DFT results

Q: What does HSE06 + SOC give for holes in 6H-CdI2 [P-3m1]?
A: The Seebeck coefficient at 300 K (doping 1e+18 per cm³) is 514 μV/K, the Seebeck coefficient at 300 K (doping 1e+19 per cm³) is 323 μV/K, the Seebeck coefficient at 300 K (doping 1e+20 per cm³) is 181 μV/K and the Seebeck coefficient at 300 K (doping 1e+21 per cm³) is 90 μV/K.